We ran r²SCAN on BiBa₃O₆ (P2₁/c) and found that its average QTAIM charge of Ba is 1.59 e, its average QTAIM charge of Bi is 2.57 e and its average QTAIM charge of O is -1.22 e.
We ran r²SCAN+rVV10 on CsCdAlSb2 (Cmme) and found that its VBM-referenced center of mass of the occupied Sb 5s partial DOS is -8.62 eV, its electron occupation of the 5p subshell per antimony atom is 4.0 and its VBM-referenced center of mass of the occupied Sb 5p partial DOS is -1.95 eV.
We ran r²SCAN+U on Cr₂Mn₃Ca₂Ba₇O₂₀ (C2/m) and found that its stiffness matrix element C44 is 37.8 GPa, its stiffness matrix element C55 is 38.3 GPa, its stiffness matrix element C66 is 49.1 GPa, its stiffness matrix element C15 is 1.9 GPa, its stiffness matrix element C25 is -3.2 GPa and its stiffness matrix element C35 is 1.0 GPa.
We ran r²SCAN on CdScO(AsO4) (C2/c) and found that its E above hull is 28 meV/atom, its cohesion energy is 4.94 eV/atom and its theoretical density is 4.94 g/cm3.
When V₆Cu₇O₁₉ (P1̄) is calculated with r²SCAN+U, the shortest V–O bond length is 1.68 angstrom and the shortest Cu–O bond length is 1.95 angstrom.
When NpIn₂SrF₈ (Pmmm) is calculated with r²SCAN+U, the shortest Np–F bond length is 2.23 angstrom, the shortest Sr–F bond length is 2.50 angstrom and the shortest In–F bond length is 2.59 angstrom.
We ran r²SCAN on AlGaLa (P6̄m2) and found that its ε2^inter(3 eV) is 14 and its ε2^inter(5 eV) is 8.6.
When SnHf₂Y (Cmcm) is calculated with r²SCAN, the total magnetic moment per atom is 0.04 μB per atom.